1. VIrCuGa in No. 216: BEEF-vdW (remark: doubtful: it includes the strain energy of another functional's geometry) E_form -0.2 eV/atom